Calculated properties

Formula	Symmetry	measured	Theory	Formation energy [eV per atom]
Zr2ZnGa3Al2	I4mm	-	DFT (PBEsol)	-0.53
Mg3Ga4Se9	P-3m1	-	r2SCAN+rVV10	-0.99
SrH2	Fm-3m	SrH2 (Pnma): formation enthalpy -176 kJ/mol (298 K, calorimetry)	hybrid DFT (HSE06)	-0.58
Sc3TlB	Pm-3m	-	DFT (r2SCAN)	-0.44
Na2LiI5	C2/m	-	r2SCAN+rVV10	-1.04
ZnGa2GeO6	R3	-	hybrid DFT (HSE06)	-1.77
NaSrGaH6	F-43m	-	r2SCAN+rVV10	-0.06
CsTaO3	R3m	-	r2SCAN+rVV10	-2.73